First-principles data

PET-OMAD-S (machine-learned potential) gives CsRbNbVN4 (F-43m) (remark: doubtful: the cell and its end members may not have kept one structure) a ΔE_mix vs. F-43m CsRbV2N4 and F-43m CsRbNb2N4 of 7.218 meV atom⁻¹.